According to PBE+D3(BJ), a 2D form of ordered In0.5Ga0.5Se (Pm) (2L) has a cleaving energy of 0.32 J/m².
According to DFT-PBEsol, a neutral N vacancy (site 1 of 6) in Al4GaYN6 (Cm) (36-atom supercell) has an average outward displacement of the defect's nearest neighbors of -0.110 angstrom and a maximum host-atom displacement of 0.166 angstrom.
According to vdW-DF2, clinoenstatite-type MgGeO3 (001) (d_slab = 10.2 Å) has an E_vac − E_CBM of 4.08 eV.
According to DFT-PBE, a neutral Zn vacancy (site 2 of 5) in CdZn5O6 (P3m1) (36-atom cell) (remark: doubtful: the moment doesn't fit the electron count, so bands are partly filled on this k-mesh) has a total spin moment m_s of the cell of 1.708 μB and a maximum local spin moment of 0.273 μB.
According to MACE-MPA-0 (machine-learned potential), MgZnGe2O6 (R3) has a shear modulus (VRH average) of 72.70 GPa, a Young's modulus (Voigt–Reuss–Hill average) of 189.2 GPa, a stiffness matrix element C11 of 324.0 GPa, a stiffness matrix element C12 of 133.6 GPa, a stiffness matrix element C13 of 74.48 GPa and a stiffness matrix element C33 of 246.3 GPa.
At the DFT (LDA) level, MnCaSi (100) (P4/nmm) (d_slab = 9.8 Å) shows a work function φ of 3.61 eV.
According to PET-OMat-S (machine-learned potential), BiCuOTe (100) (P4/nmm) (d_slab = 8.1 Å) has an E_surf of 0.29 J/m².
According to DFT-PBEsol, a substitutional Sb impurity at the Ge site in rutile GeO2 (x_Sb = 12.5%) has a unit cell dimension a of 4.501 angstrom, a lattice parameter c of 2.955 angstrom and a relative change in mean atomic volume of 5.862 %.